Calculations on CsCdAs [P4/nmm] with r2SCAN with spin–orbit coupling yield a valence-band spin splitting Δ$_v$ of 0.00 meV, a k-linear spin-splitting coefficient of the valence band of 0.00 eV Å, a conduction-electron spin splitting of 0.00 meV and a conduction band spin splitting parameter α$_c$ of 0.00 eV Å.
With DFT (r2SCAN), we obtain for Cu$_{12}$AuGa$_3$ [P4/mmm] an E$_f$ of -0.08 eV atom⁻¹.
Calculations on La$_3$Zn$_2$Ge$_2$ [Immm] with DFT (r2SCAN) yield a stiffness coefficient c$_{44}$ of 31.8 GPa, a stiffness coefficient c$_{55}$ of 39.6 GPa and a stiffness coefficient c$_{66}$ of 54.5 GPa.
Calculations on LaCu$_6$Ga$_4$ [P$\bar{6}$m2] with DFT (r2SCAN) yield an imaginary part of the interband dielectric function at 3 eV of 11 and an imaginary part of the interband dielectric function at 5 eV of 8.0.
Calculations on MnSc$_2$NpO$_8$ [Cmmm] with r2SCAN+U yield a distance to the convex hull of 60 meV atom⁻¹ and a ρ$_{calc}$ of 5.97 g/cc.
Calculations on Mn3Fe2O8 [Pmn21] with r2SCAN+U yield a magnetization of 0.086 T.
Calculations on La2Ir4ZnGe3 [P-4m2] with DFT (r2SCAN) yield a worst-axis ρ$_{0λ}$ of 21.1 ×10⁻¹⁶ Ω m².
Calculations on BaFeOsP$_2$ [I$\bar{4}$m2] with DFT (r2SCAN) yield a net magnetization of 0.00 μB/atom.
With DFT (r2SCAN), we obtain for TbWC$_2$ [Pnma] a DOS(E$_F$) of 0.28 per eV per atom.
Calculations on Sc$_2$PtZn [Fm$\bar{3}$m] with DFT (r2SCAN) yield an imaginary part of the interband dielectric function at 0.5 eV of 65, an imaginary part of the interband dielectric function at 0.75 eV of 59, an imaginary part of the interband dielectric function at 1 eV of 26, an imaginary part of the interband dielectric function at 1.25 eV of 13, an imaginary part of the interband dielectric function at 1.5 eV of 8.4 and an imaginary part of the interband dielectric function at 2 eV of 5.9.
With DFT (r2SCAN), we obtain for Sc$_2$TaNbC$_4$ [P2/m] a worst-axis ρ$_{0λ}$ of 31.8 ×10⁻¹⁶ Ω m².
With DFT (r2SCAN), we obtain for TiW$_2$Cr [F$\bar{4}$3m] a reflectivity at 450 nm of 55 %, a reflectivity at 550 nm of 57 %, a reflectivity at 633 nm of 56 % and a reflectivity at 650 nm of 57 %.
With r2SCAN+rVV10, we obtain for C₇H₇CaNO₆ [C2/c, no. 15] a hole effective mass along a of 3.7 mₑ and a hole mass along the b-axis of 6.3 mₑ.
With r2SCAN+U shifted to the HSE06 gap, we obtain for AgCdFeF$_6$ [P4$_2$nm] a refractive index perpendicular to the c axis at 589 nm of 1.64 and a n$_c$(589 nm) of 1.65.
With r2SCAN+rVV10, we obtain for Ca$_6$IrTe$_2$ [P$\bar{6}$2m] a K$_0$ of 39 GPa.
Calculations on NbSeS [P6$_3$mc] with r2SCAN+rVV10 yield a K$_0$ of 48 GPa.